First-principles data

Formula & System & Functional & Remark & ΔΔE_ads vs. clean surface (positive = weaker binding) [eV] \\
\hline
NO adsorbed on Mo(110) precovered with 2.3 (Cp) per nm² & 1.75 nm² cell & rev-vdW-DF2 & this method missed its lab check on clean surfaces; the clean surface's cell may differ in width & -0.14 \\